trigonal Al3PAsSb in P3m1 was studied in PBEsol (remark: without LO-TO splitting), where its highest optical phonon frequency at Γ equals 425 1/cm.
tetragonal HgZnSTe in P-4m2 was studied in PBE+D3(BJ), where its ΔE_f equals -0.40 eV/atom.
Co in Fm-3m (-1.2% biaxial strain in the (001) plane) was studied in PBE, where its net magnetization equals 1.67 μB/atom. Measurements on unstrained Co (close-packed cubic, Fm-3m) find a saturation moment per atom of 1.7 μB.
monoclinic ZnPbSn2O6 (zinc lead tin oxide) in Cm was studied in MACE-MPA-0+D3(BJ) (machine-learned potential), where its lowest zone-center optical phonon frequency (negative if imaginary) equals 58.85 1/cm.
delafossite PtCoO2 was studied in LDA (remark: doubtful), where its density of states N(E) averaged over approximately E_F ± 0.2 eV equals 0.212 states/eV per atom.
Within PBE, tetragonal KSb2NbO6 in P4mm is found to have an effective mass of electrons of 0.55 mₑ.
Sr2FeOsO6 in Fm-3m (-1.5% biaxial strain in the (111) plane) was studied in PBE, where its mean atomic volume equals 12.3 Å3/atom.
Within GFN1-xTB (tight binding), PbSi4C5 in R3m is found to have a mean atomic volume of 12.3 Å3/atom.
Within PBE, Sr2TaO2S2 in Imm2 is found to have a mean atomic volume of 20.0 Å3/atom.
orthorhombic In4TeSe2S in Fmm2 (-3% equibiaxial strain in (001)) was studied in HSE06, where its calculated lowest direct band-gap energy E_dir equals 0.201 eV.
Within LDA, cubic perovskite lead hafnate is found to have a ΔE_f of -2.89 eV/atom.
trigonal MgZnO2 (magnesium zinc oxide) in P3m1 was studied in PBE (remark: without LO-TO splitting), where its highest optical phonon frequency at Γ equals 516 1/cm.
orthorhombic IrPtGe2 (iridium platinum germanide) in Pmn21 (-0.8% equibiaxial strain in (001)) was studied in PBEsol, where its density of states N(E) averaged over approximately E_F ± 0.2 eV equals 0.147 states/eV per atom, its ΔE vs. the undeformed cell equals 2.070 meV atom⁻¹ and its average in-plane stress (tensile positive) equals -2.524 GPa.
Within PBEsol, monoclinic In2GeSiO7 in Cm is found to have an effective mass of electrons of 0.29 mₑ.
tetragonal InAgSe (indium silver selenide) in P4/mmm was studied in SevenNet-l3i5 (machine-learned potential), where its lowest zone-center optical phonon frequency (negative if imaginary) equals -36.20 1/cm.
orthorhombic LiLaMn2O6 (lithium lanthanum manganese oxide) in Pmc21 was studied in PBE+U, where its net magnetization equals 0.60 μB/atom.